Calculated properties

monoclinic Mo3Ir (space group P2/m, no. 10) by DFT-PBEsol → calculated energy band gap 0.00 eV; vs experiment: Mo3Ir (Pm-3n): band gap = 0 eV (a metal, no gap)
BiO2 (space group C2/c) by DFT-HSE06 → calculated energy band gap 2.35 eV; vs experiment: optical gap = 2.0 eV (monoclinic, powder, UV-Vis diffuse reflectance)